First-principles data

At the r2SCAN+rVV10 level, rhombohedral RbTmS2(10-14) grown on wurtzite-derived Mg2PN3(100) shows a W_sep of 0.783 J/m2, a minimum atom–atom distance between film and substrate of 2.37 angstrom and an interface dipole potential step ΔV of 0.309 eV.